DFT results

an Ag1 La5 Zn4(110) slab (P4/mmm, no. 123) (7.9 Å film) was studied in HSE12s (remark: doubtful: the cells may differ in a second way, such as a distortion that only some of them made, so their differences needn't come from the stated change), where its WF equals 3.10 eV. Neutral Al on the Ga site in Al2 Ga1 Pt4 Y1 (R3̄m, no. 166) (32-atom cell) was studied in HSE12, where its D(E) averaged from about 0.4 eV below to about 0.4 eV above EF equals 0.193 states/eV per atom. Within LAK, B3 Br2 Cl1 O9 Sn6 (R3, no. 146) is found to have a formation enthalpy of -1.84 eV/atom. Si substituting for As in InAsS3 (Pnma) (1 in 8) was studied in DD-RSH-CAM (remark: doubtful: the cells may be in different spin or electronic states, so their differences needn't come from the stated change), where its calculated largest energy gap near the Fermi level equals 0.824 eV, its total magnetization of the cell equals 0.000 μ_B and its maximum spin magnetic moment on a single atom equals 0.078 μ_B. Within HSE06 hybrid DFT, Sn-site Al (site 3 of 3) in Ge13 Sn3 (Cm, no. 8) (1 in 6) is found to have a calculated HOMO-LUMO gap of 0.000 eV. The (100) surface of Zn2CdTe3 (Cmc21) (6.6 Å film) was studied in HSE06 hybrid DFT, where its mean NN distance equals 2.630 Å, its slab thickness between the outermost nuclei equals 4.930 Å and its shortest interatomic distance d_min equals 2.578 Å. a N4 Sc3 Zr2(101̄1) slab (R3̄m, no. 166) (8.3 Å film) was studied in HISS (remark: doubtful: it includes the strain energy of another functional's geometry), where its γ_surf equals 2.76 J/m². A neutral Ge-on-Pd antisite in SrPdRhGe2 (P4/nmm) (30-atom cell) was studied in HSE06 hybrid DFT, where its D(E) averaged from about 0.4 eV below to about 0.4 eV above EF equals 0.285 states/eV per atom.